DFT results

* tetragonal NbZrN (P4/nmm), on the lattice of NbMoN: DFT-PBEsol (remark: doubtful) Drude plasma energy (along c) 3.449 eV
* hexagonal LaAgSb (P-6m2): DFT-PBEsol Drude plasma energy (along c) 3.268 eV, resistivity times mean free path, ρλ (mean over directions) 17.46 10⁻¹⁶ Ω m², resistivity times mean free path, ρλ (in the basal plane) 19.85 10⁻¹⁶ Ω m², resistivity times mean free path, ρλ (along c) 14.07 10⁻¹⁶ Ω m², Poisson's ratio (Hill average) 0.261, longitudinal speed of sound in a polycrystal 4.077 km/s